Simulation summary

According to r²SCAN+D3(BJ), triclinic Rb<sub>6</sub>Zn<sub>3</sub>PTe<sub>5</sub> (space group P-1) (far pair) (remark: doubtful: it includes the strain energy of another functional's geometry) has a defect–defect interaction energy (negative if attractive) of 0.017 eV.
At the r²SCAN level, Ti3Ni4Si4 (space group Immm) shows a mean atomic volume of 12.8 Å³/atom.